First-principles data

At the LAK on r2SCAN geometries level, an O atom (bonded to 4 Ga; to 3 Ga without the defect; 3.70 Å from the defect) at an O vacancy holding two H (charge +2; as one H on metal and a hydroxyl; the missing O was bonded to 3 Ga; nearest metals Ga at 1.8 Å, Ga at 1.9 Å, Ga at 2.2 Å, Ga at 2.8 Å and Ga at 2.9 Å) in amorphous Ga2O3 (remark: such values missed their lab check; a learned potential made the glass) shows an oxygen-17 quadrupolar coupling C_Q of -2.95 MHz.